Computed values

LuTi3H8 in No. 221 was studied in DFT (PBEsol), where its polycrystalline longitudinal sound velocity equals 5.640 km s⁻¹, its isotropic aggregate VS equals 2.607 km s⁻¹ and its Debye characteristic temperature from elastic data equals 442.7 K.

LiBGeO4 in No. 82 was studied in DFT (PBEsol), where its electron effective mass equals 0.58 m_e.